Simulation summary

Formula & System & Theory & Remark & Stable charge across the gap of β-Ga2O3 [e] \\
\hline
Hf on Ga's site near the interface of amorphous Al2O3 on β-Ga2O3(-201) & site 2.3 Å deep in the β-Ga2O3 layer from interface 1 & r²SCAN & one site in one model; shallow levels aren't counted & 1 \\